Simulation summary

## PdNiF6 [R-3], spins up-up-down-down
DFT-LDA results
magnetization M: 0.00 Bohr magnetons per atom
expt.: PdNiF6 (LiSbF6 type, R-3): saturation moment per atom 0.177 μB (4.2 K, magnetization vs 1/H)

## As2Se3 [P-3m1]
rev-vdW-DF2 results
theoretical smallest valence-to-conduction band gap at the same k-point: 0.402 eV
expt.: As2Se3 (phase not stated): smallest direct gap 2.2 eV (single crystal, optical absorption and photoconduction)